Ti3ZrO8 [C222, No. 21], under uniaxial strain of +1.5% in the [010] direction, other dimensions fixed by DFT-PBE → computed energy band gap 2.26 eV
SnSi5Ge6 [C2], +2% biaxial strain in the (010) plane, other dimensions held by DFT-PBEsol (remark: without LO-TO splitting) → maximum zone-center phonon frequency (no LO-TO splitting) 383 cm⁻¹
MoWTeSe3 [P1, No. 1], under uniaxial strain of +2% in the [001] direction, other dimensions fixed by HSE06@PBE → computed energy band gap 1.22 eV
TiTa3C4 [Pmmm, No. 47], -1.5% uniaxial deformation along [010] by DFT-PBE → longest C bond length in the first coordination shell 2.246 Å, average Poisson strain 0.212 %
GaCsOSe [Pmm2, No. 25] by DFT-PBEsol → theoretical density 4.980 g/cm^3, ⟨dNN⟩ 2.284 Å, lattice parameter along the a axis 3.402 Å, lattice parameter b 4.028 Å, c-axis lattice parameter 7.242 Å, average Cs-site bond length (2 nearest neighbors) 2.796 Å
dolomite-type BaB2SnO6, in the unit cell of SrB2SnO6 by DFT-PBE → computed energy band gap 4.13 eV
SnAs2O7 [P2_1/c, No. 14] by DFT (LDA) → average Sn-site bond length (5 nearest neighbors) 2.039 Å
Li2Gd2Si3 [Cmcm] by PBE+U → lattice parameter along the a axis 4.306 Å, lattice parameter b 18.20 Å, c-axis lattice parameter 6.737 Å